Simulation summary

We ran r²SCAN on monoclinic Ni2Co4La3 (C2/m, No. 12) and found that its electrons per atom (filled shells, Ni 3d) is 8.8 and its band centre from the Fermi level (filled shells, Ni 3d) is -2.16 eV.
We ran r²SCAN on tetragonal In2Ag2Pd2ZrHf (P-4m2, No. 115) and found that its colour CIELAB (L*) is 70, its colour CIELAB (a*) is 4, its colour CIELAB (b*) is 1 and its colour CIELAB (C*) is 4.
When triclinic HfCu2RbCl8 (P-1, No. 2) is calculated with r²SCAN+U+rVV10, the largest spin moment within a sphere is 0.32 μB.
When tetragonal Ba3SiS5 (I4/mcm, No. 140) is calculated with r²SCAN+rVV10, the bulk modulus is 46 GPa.